| crystal | case | functional | remark | E − E$_{bulk}$(rutile, P42/mnm) [meV per cation] |
|---|---|---|---|---|
| a free-standing (001) film of 10 cation layers cut from rutile (P42/mnm) TiO2 | in-plane lattice relaxed, with areas as cut, bare | PBEsol on r2SCAN+rVV10 geometries | not checked against measurements; these methods wrongly put other TiO2 phases below rutile | 343.8 |